{"compound": "spinel ZnGa2O4", "space_group": "Fd-3m", "experiment": "bulk modulus 233 GPa (spinel)", "method": "revTPSS", "bulk elastic modulus [GPa]": 184}